Crystal & Space group & Case & Theory & Result \\
\hline
YTa$_{2}$Fe$_{9}$ & R$\bar{3}$m, no. 166 & - & r²SCAN & Y local moment -0.28 μB; Ta local moment -0.69 μB \\
Ti8O2N3 & C2/m & - & r²SCAN & spectral width of the indefinite-permittivity range 0.00 eV; absorptive part ε$_{2}$ of the interband dielectric function averaged from 800 to 2500 nm 40 \\
Y$_{4}$AsSe$_{3}$ & Cmmm, no. 65 & - & r²SCAN & V$_{zz}$(As) -0.74 ×10²¹ V/m²; EFG asymmetry parameter η at the As site 0.58; abs(C$_{Q}$) for As 5.59 MHz; highest ν$_{NQR}$(As) 2.95 MHz \\
Bi2 Ce1 O4 Te1 & P4/mmm & - & r2SCAN+U & average Bader volume of Ce 15.3 Å³; average Bader volume of Bi 19.6 Å³; average Bader volume of O 12.9 Å³; average Bader volume of Te 36.5 Å³ \\
KZnAs & P6$_{3}$/mmc, no. 194 & - & r2SCAN with spin–orbit coupling & valence-band spin splitting Δ$_{v}$ 0.00 meV; VB spin-splitting coefficient α 0.00 eV Å; conduction-band spin splitting 0.00 meV; conduction-band spin-splitting constant α 0.00 eV Å \\
Mo$_{2}$Ni$_{5}$Pt$_{2}$ & C2/m, no. 12 & - & r²SCAN & average Bader volume of Mo 12.6 Å³; average Bader volume of Ni 10.9 Å³; average Bader volume of Pt 17.0 Å³ \\
Ca$_{11}$Fe$_{2}$N$_{10}$ & Cm, no. 8 & - & r²SCAN & distance between the nearest iron and nitrogen atoms 1.71 Å; distance between the nearest calcium and nitrogen atoms 2.29 Å \\
La$_{2}$Pd$_{4}$CuSb$_{3}$ & P$\bar{4}$m2, no. 115 & - & r²SCAN & ε$_{2}$ at 0.5 eV excluding the intraband (Drude) term 61; ε$_{2}$ at 0.75 eV excluding the intraband (Drude) term 40; ε$_{2}$ at 1 eV excluding the intraband (Drude) term 20; ε$_{2}$ at 1.25 eV excluding the intraband (Drude) term 19; ε$_{2}$ at 1.5 eV excluding the intraband (Drude) term 16; ε$_{2}$ at 2 eV excluding the intraband (Drude) term 13 \\
Eu2CoAl4Ge2 & I4/mmm & 151Eu Mössbauer spectrum & r²SCAN & Eu Mössbauer shift δ (w.r.t. EuF$_{3}$) -7.6 mm/s; Eu quadrupole interaction eQV_zz 6.12 mm/s; V$_{zz}$(Eu) 4.87 ×10²¹ V/m²; EFG asymmetry parameter η at the Eu site 0.00 \\
PbSn(AsO$_{4}$)$_{2}$ & C2/m, no. 12 & - & r²SCAN & V$_{zz}$(Pb) -19.0 ×10²¹ V/m²; EFG asymmetry parameter η at the Pb site 0.48; V$_{zz}$(Sn) -6.13 ×10²¹ V/m²; EFG asymmetry parameter η at the Sn site 0.09; V$_{zz}$(As) -7.88 ×10²¹ V/m²; EFG asymmetry parameter η at the As site 0.07 \\
C$_{18}$H$_{10}$F$_{2}$N$_{2}$O & P$\bar{1}$, no. 2 & - & r2SCAN+rVV10 shifted to the HSE06 gap & principal refractive index at 589 nm (36° from a) 1.65; n (λ = 589 nm, E at 10° to b) 2.00; refractive index (589 nm, 52° from c) 2.13 \\
K$_{6}$BaO$_{4}$ & P6$_{3}$mc, no. 186 & - & r²SCAN & effective mass of electrons 0.55 m0 \\